{"formula": "zinc blende GaAs", "sg": "#216", "case": "Mg interstitial (Mgᵢ), charge state +2", "xc": "r2SCAN + T-matrix", "remark": "not checked against measurements; the defect's scattering is probably a little low; a weak resonance can come from the cell's size", "resonant phonon-scattering frequency [THz]": 4.4}
{"formula": "zinc blende Ge₀.₅Si₀.₅", "case": "substitutional W on the Ge site (W_Ge), ordered supercell, q = 0, 2 unpaired spins", "xc": "r2SCAN + T-matrix", "remark": "not checked against measurements; leaves out scattering by the defect's spin or reorientation; the real, disordered material conducts heat much less well", "resonant phonon-scattering frequency [THz]": 2.2}
{"formula": "α-Al₂O₃", "case": "Cu interstitial (Cuᵢ), charge state +1", "xc": "PBEsol (partly with r2SCAN force constants) + T-matrix", "remark": "not checked against measurements; the defect's scattering is probably a little low; a weak resonance can come from the cell's size; rough, as an atom is too loosely held to be harmonic", "resonant phonon-scattering frequency [THz]": 0.77}
{"formula": "4H-SiC", "sg": "P63mc", "case": "Fe on C's site, 4H polytype, quasi-cubic (k) C site, charge +2, 2 unpaired electrons, Fe relaxed off the site", "xc": "HSE06 (partly with r2SCAN force constants) + T-matrix", "remark": "not checked against measurements; the defect's scattering is probably a little low; a weak resonance can come from the cell's size; leaves out scattering by the defect's spin or reorientation; from a small supercell, whose images affect the defect strongly", "resonant phonon-scattering frequency [THz]": 3.7}
{"formula": "cubic diamond (C)", "case": "substitutional F (F_C), net charge: +2, unpaired electrons: 1", "xc": "r2SCAN + T-matrix", "remark": "not checked against measurements; leaves out scattering by the defect's spin or reorientation", "resonant phonon-scattering frequency [THz]": 8.9}
{"formula": "bromellite (BeO)", "case": "substitutional In on the Be site (In_Be), charge state -1", "xc": "PBEsol (partly with r2SCAN force constants) + T-matrix", "remark": "not checked against measurements; the defect's scattering is probably a little low; a weak resonance can come from the cell's size; from a small supercell, whose images affect the defect strongly", "resonant phonon-scattering frequency [THz]": 3.1}
{"formula": "diamond cubic Si", "sg": "Fd-3m", "case": "interstitial C, neutral", "xc": "PBEsol (partly with r2SCAN force constants) + T-matrix", "remark": "not checked against measurements; rough, as its electronic state depends on the k-points; rough, as it relaxed to another structure than r2SCAN's; that move may be an artifact of one k-point; rough, as its distortion may be an artifact of one k-point", "resonant phonon-scattering frequency [THz]": 1.9}
{"formula": "zinc blende BP", "case": "substitutional Sb on the P site (Sb_P), electrically neutral", "xc": "HSE06 (partly with r2SCAN force constants) + T-matrix", "remark": "not checked against measurements", "resonant phonon-scattering frequency [THz]": 4.5}
{"formula": "beta-Si3N4", "sg": "P63/m", "case": "B on N's site, 2c (on the threefold axis) N site, neutral, B relaxed off the site", "xc": "PBEsol (partly with r2SCAN force constants) + T-matrix", "remark": "not checked against measurements; this method makes the pure crystal's conductivity far too high", "resonant phonon-scattering frequency [THz]": 5.1}
{"formula": "ZnInGaO₄", "sg": "#160", "case": "oxygen monovacancy (V_O), modeled as an ordered structure, defect of charge +2 at the oxygen site surrounded by 1 Ga and 3 In atoms", "xc": "r2SCAN + T-matrix", "remark": "not checked against measurements; the defect's scattering is probably a little low; a weak resonance can come from the cell's size; the real, disordered material conducts heat much less well; a lower structure may have been missed; this charge state may not be the stable one", "resonant phonon-scattering frequency [THz]": 2.3}
{"formula": "zinc blende InP", "sg": "#216", "case": "Si interstitial (Siᵢ), charge state +2", "xc": "r2SCAN + T-matrix", "remark": "not checked against measurements; the defect's scattering is probably a little low; a weak resonance can come from the cell's size", "resonant phonon-scattering frequency [THz]": 3.1}
{"formula": "wurtzite AlN", "sg": "#186", "case": "substitutional Ag on the Al site (Ag_Al), charge state -2", "xc": "HSE06 (partly with r2SCAN force constants) + T-matrix", "remark": "not checked against measurements; the defect's scattering is probably a little low; a weak resonance can come from the cell's size; from a small supercell, whose images affect the defect strongly", "resonant phonon-scattering frequency [THz]": 2.6}
{"formula": "3C-GaP", "case": "substitutional La on the Ga site (La_Ga), electrically neutral", "xc": "r2SCAN + T-matrix", "remark": "not checked against measurements; rough, as an atom is too loosely held to be harmonic", "resonant phonon-scattering frequency [THz]": 1.0}
{"formula": "periclase (MgO)", "case": "substitutional Pt on the Mg site (Pt_Mg), neutral defect with 2 unpaired electrons", "xc": "HSE06 (partly with r2SCAN force constants) + T-matrix", "remark": "not checked against measurements; leaves out scattering by the defect's spin or reorientation", "resonant phonon-scattering frequency [THz]": 3.3}
{"formula": "α-Ge", "case": "substitutional W (W_Ge), neutral defect with 2 unpaired electrons", "xc": "PBEsol (partly with r2SCAN force constants) + T-matrix", "remark": "not checked against measurements; leaves out scattering by the defect's spin or reorientation; from a small supercell, whose images affect the defect strongly; the host's gap nearly or wholly closes in this functional", "resonant phonon-scattering frequency [THz]": 1.6}
{"formula": "c-BN", "case": "substitutional Co on the B site (Co_B), net charge: -1, number of unpaired electrons: 3", "xc": "PBEsol (partly with r2SCAN force constants) + T-matrix", "remark": "not checked against measurements; the defect's scattering is probably a little low; a weak resonance can come from the cell's size; leaves out scattering by the defect's spin or reorientation", "resonant phonon-scattering frequency [THz]": 6.9}